First-principles data

With MACE-MPA-0 (machine-learned potential), we obtain for HfZr3S8 (space group I-42m) (remark: without LO-TO splitting) a maximum zone-center phonon frequency (no LO-TO splitting) of 335 1/cm. With PET-MAD-S 1.6 (machine-learned potential), we obtain for Na2AuScF6 (space group Fm-3m) (remark: without LO-TO splitting) a maximum zone-center phonon frequency (no LO-TO splitting) of 568 1/cm. Calculations on BaSrHf2O6 (space group Cmmm) with MACE-MPA-0 (machine-learned potential) (remark: without LO-TO splitting) yield a maximum zone-center phonon frequency (no LO-TO splitting) of 760 1/cm. With DFT-PBE, we obtain for In2NSb (space group P-4m2) (remark: without LO-TO splitting) a maximum zone-center phonon frequency (no LO-TO splitting) of 375 1/cm. Calculations on HfZr2CrN4 (space group C2/m) with PET-OMat-S (machine-learned potential) (remark: without LO-TO splitting) yield a maximum zone-center phonon frequency (no LO-TO splitting) of 570 1/cm. With EAM (force field), we obtain for NiAg3 (space group Cmmm) (remark: without LO-TO splitting) a maximum zone-center phonon frequency (no LO-TO splitting) of 208 1/cm. With PET-OMat-S (machine-learned potential), we obtain for a sheet of FeSe (-1.6% biaxial strain in its plane) (remark: without LO-TO splitting) a maximum zone-center phonon frequency (no LO-TO splitting) of 330 1/cm. Calculations on Li2ZnOSe (space group P4/mmm) (+2.4% strain applied along the [100] axis) with MACE-MPA-0 (machine-learned potential) (remark: without LO-TO splitting) yield a maximum zone-center phonon frequency (no LO-TO splitting) of 504 1/cm.